First-principles data

Calculations on Hf2CBi in P6_3/mmc, #194 with vdW-DF-cx yield a DOS within ~0.2 eV of E_F of 0.429 states/eV per atom. Calculations on intermetallic PtRhNiAl3 in P4mm, #99 (+2.4% [110] uniaxial strain, lateral dimensions fixed) with r²SCAN yield a DOS within ~0.2 eV of E_F of 0.375 states/eV per atom, an energy relative to the unstrained structure of 6.984 meV/atom and a stress along the uniaxial loading direction (positive for tension) of 6.887 GPa. Calculations on intermetallic TaRhCo2 in P4/mmm, #123 with GGA-PBEsol yield a DOS within ~0.2 eV of E_F of 0.847 states/eV per atom, an average Fermi velocity of 3.113 10⁵ m/s, a modulus of rigidity (Hill average) of 152.6 GPa, a polycrystalline Young's modulus (Hill) of 387.2 GPa, a second-order elastic constant C11 of 428.3 GPa and a second-order elastic constant C12 of 222.9 GPa. With GGA-PBEsol, we obtain for Ti8Ge (titanium germanide) in I4/mmm, #139 (uniaxial [110] strain of -1%) a DOS within ~0.2 eV of E_F of 1.173 states/eV per atom, an energy relative to the unstrained structure of 0.417 meV/atom and a stress along the uniaxial loading direction (positive for tension) of -0.861 GPa. With r²SCAN, we obtain for intermetallic TiNi3 in I4/mmm, #139 a DOS within ~0.2 eV of E_F of 0.711 states/eV per atom and an average Fermi velocity of 2.412 10⁵ m/s. Calculations on intermetallic TiTaFeCo in F-43m, #216 ((001) in-plane biaxial strain of -3%, no out-of-plane cell relaxation) with mBEEF yield a DOS within ~0.2 eV of E_F of 0.625 states/eV per atom, an average Fermi velocity of 3.687 10⁵ m/s, a spin polarization around the Fermi energy of 54.94 %, a highest spin moment of any atom of 1.322 μB, an energy relative to the unstrained structure of 38.62 meV/atom and a half-trace of the in-plane stress tensor (compression negative) of -15.07 GPa. Calculations on Sr2CoO2Cl2 in I4/mmm, #139 with v2-sregTM yield a DOS within ~0.2 eV of E_F of 0.129 states/eV per atom, a spin polarization around the Fermi energy of -43.27 % and a highest spin moment of any atom of 2.287 μB. Calculations on Y4CNS2 in P2/m, #10 ((001) biaxial strain, ε = +1.6%) with HSE yield a DOS within ~0.2 eV of E_F of 0.193 states/eV per atom, an energy relative to the unstrained structure of 7.077 meV/atom and a half-trace of the in-plane stress tensor (compression negative) of 3.878 GPa. With MS0, we obtain for ordered GaAsSe1.5Te1.5 in P2/m, #10 (uniaxial [010] strain of -1%) a DOS within ~0.2 eV of E_F of 0.349 states/eV per atom. Calculations on intermetallic Rh3Pt4 in Immm, #71 (uniaxial [001] strain of -2.4%) with r²SCAN yield a DOS within ~0.2 eV of E_F of 1.703 states/eV per atom, an energy relative to the unstrained structure of 8.656 meV/atom and a stress along the uniaxial loading direction (positive for tension) of -8.447 GPa. With optB88-vdW, we obtain for intermetallic Ba2MgAgAl4 in C2/m, #12 (uniaxial [010] strain of +1.6%) a DOS within ~0.2 eV of E_F of 0.699 states/eV per atom. Calculations on Ga2Sb2Se3Te3 in P2/m with r2SCAN+D3(BJ) yield a DOS within ~0.2 eV of E_F of 0.399 states/eV per atom.